First-principles data

We ran r²SCAN on monoclinic MoRb2O4 and found that its elongation of the equilibrium crystal shape is 1.23, its flatness of the Wulff polyhedron is 1.126, its relative area of the most exposed facet family in the Wulff construction is 27 %, its average surface energy of the equilibrium crystal shape is 0.24 J/m^2, its formation energy at a particle size of 5 nm is -2.235 eV/atom and its degree of sphericity of the equilibrium crystal habit is 0.91.

We ran r²SCAN on Y4ThN5 [I4/m] and found that its shear modulus is 114 GPa and its E is 280 GPa.